First-principles data

Formula, Space group, Case, Functional, Remark, Result
rhombohedral CrTa12(10-11) surface, R-3m, 4.6 Å slab, PET-MAD-S 1.6 (machine-learned potential), -, γ_surf 2.6 J m-2
monoclinic ZrTe2S, P21/m, -, rev-vdW-DF2, -, E_f -0.9 eV atom⁻¹
orthorhombic Al3In4Sb7, Imm2, "neutral vacancy on the In sublattice (V_In) (site 2 of 2), 28-atom host supercell, chemical potentials taken from the elemental phases", optB88-vdW, doubtful: it includes the strain energy of another functional's geometry, defect formation enthalpy ΔHf 1.9 eV
tetragonal Zn2Pt2La, I4/mmm, -, DFT-HSE06, -, bulk elastic modulus 109 GPa